Simulation summary

one F atom replacing one O atom in amorphous In-Zn oxide (In:Zn atomic ratio 1:5) by HISS (remark: a learned potential made the glass; not checked against measurements; a lower hop is often missed; one hop doesn't show how mobile it is; the sites that gave a value needn't be typical) → standard deviation over sites of the lowest single-hop barrier (charge +1, F moves to another place) 0.44 eV
one Sb adatom on Si(111):H (one H on each surface Si) by DFT-PBEsol (remark: the same calculation in r2SCAN+rVV10 missed its lab check on barriers; it has partly or wholly broken a bond of the surface) → hopping diffusion barrier in the easiest direction 1.190 eV